Zr2CAs (R3m) was studied in PBEsol, where its density of states within about 0.2 eV of the Fermi level equals 0.669 states/eV per atom, its mean Fermi velocity equals 3.550 10⁵ m/s, its shear modulus (Hill average) equals 64.72 GPa, its Young's modulus (Hill average) equals 172.2 GPa, its elastic constant C11 equals 209.0 GPa and its elastic constant C12 equals 139.9 GPa.

Within r2SCAN+rVV10, SnMoTe$_4$ (P-6m2, #187) is found to have a density of states within about 0.2 eV of the Fermi level of 0.302 states/eV per atom.

ZrVRu2 (Fm-3m) was studied in r2SCAN, where its density of states within about 0.2 eV of the Fermi level equals 1.046 states/eV per atom, its mean Fermi velocity equals 2.563 10⁵ m/s, its Drude plasma energy (mean over directions) equals 3.806 eV and its resistivity times mean free path, ρλ (mean over directions) equals 11.90 10⁻¹⁶ Ω m².

Within LAK, Hf$_2$RhAu$_3$ (P4mm, #99) ([110] axis strained uniaxially by -1%) is found to have a density of states within about 0.2 eV of the Fermi level of 0.417 states/eV per atom.

Within LDA, MgZrCd (P4/nmm, #129) is found to have a density of states within about 0.2 eV of the Fermi level of 0.561 states/eV per atom.

Within HSEsol, TaMo$_5$ (Cmmm, #65) (under an applied pressure of 10 GPa) is found to have a density of states within about 0.2 eV of the Fermi level of 0.410 states/eV per atom.

Within r2SCAN+D3(BJ), BiSbAs$_2$ (R3m, #160) ([1-100] axis strained uniaxially by +0.5%) is found to have a density of states within about 0.2 eV of the Fermi level of 0.150 states/eV per atom, an energy relative to the unstrained cell of 0.151 meV/atom, a uniaxial stress, positive in tension of 0.359 GPa and a mean Fermi velocity of 5.503 10⁵ m/s.

WRu$_3$Si$_4$ (R3, #146) was studied in HSE06, where its density of states within about 0.2 eV of the Fermi level equals 0.324 states/eV per atom.

Ta3Nb2CN4 (P3m1) was studied in PBEsol, where its density of states within about 0.2 eV of the Fermi level equals 0.298 states/eV per atom, its shear modulus (Hill average) equals 224.3 GPa, its Young's modulus (Hill average) equals 551.4 GPa, its elastic constant C11 equals 613.4 GPa, its elastic constant C12 equals 217.0 GPa and its elastic constant C13 equals 143.1 GPa.

Within LDA, CdLaAuGa (F-43m, #216) is found to have a density of states within about 0.2 eV of the Fermi level of 0.383 states/eV per atom.

Within SCAN, Ge$_5$Si$_2$C (P3m1, #156) ([11-20] axis strained uniaxially by +0.75%) is found to have a density of states within about 0.2 eV of the Fermi level of 0.064 states/eV per atom.

Within r2SCAN, CuHfSn (P6$_3$mc, #186) is found to have a density of states within about 0.2 eV of the Fermi level of 0.323 states/eV per atom, a Drude plasma energy (mean over directions) of 3.233 eV, a Drude plasma energy (in the basal plane) of 2.285 eV, a Drude plasma energy (along c) of 4.573 eV, a resistivity times mean free path, ρλ (mean over directions) of 23.62 10⁻¹⁶ Ω m² and a resistivity times mean free path, ρλ (in the basal plane) of 44.24 10⁻¹⁶ Ω m².

Within LDA (VWN), Pb$_4$Te$_4$SeS (P2/m, #10) is found to have a density of states within about 0.2 eV of the Fermi level of 0.615 states/eV per atom.

CaCo$_2$GeP (I4mm, #107) (lattice parameters set to SrCo$_2$GeP values) was studied in OFR2, where its density of states within about 0.2 eV of the Fermi level equals 0.485 states/eV per atom.

Y$_2$ZrScP$_2$ (Immm, #71) (under biaxial strain of +1.6% in the (001) plane) was studied in r2SCAN+D3(BJ), where its density of states within about 0.2 eV of the Fermi level equals 1.073 states/eV per atom, its energy relative to the unstrained cell equals 5.552 meV/atom and its mean in-plane stress, positive in tension equals 2.645 GPa.

Within MS2, MoZr$_2$C$_3$ (P3m1, #156) is found to have a density of states within about 0.2 eV of the Fermi level of 0.597 states/eV per atom.